Computed values

At the r2SCAN+U+rVV10 level, Cs$_{3}$Mn$_{2}$Cl$_{9}$ (Cm) shows a net magnetic moment μ of 0.00 μB per atom.
At the r2SCAN+rVV10 level, Fr$_{2}$PdBr$_{2}$Cl$_{2}$ (Cmmm) shows a net magnetic moment μ of 0.00 μB per atom.